DFT results

N12 predicts that orthorhombic Ti4Ag3Au3 [Cmmm, #65] (remark: doubtful: it includes the strain energy of another functional's geometry) has an excess enthalpy over a mechanical mixture of I4/mmm Ti2Au3 and I4/mmm Ti2Ag3 of -23.18 meV atom⁻¹.
N12 gives orthorhombic Ti4AgAu5 [Cmmm, #65] (remark: doubtful: it includes the strain energy of another functional's geometry) an excess enthalpy over a mechanical mixture of I4/mmm Ti2Au3 and I4/mmm Ti2Ag3 of -9.855 meV atom⁻¹.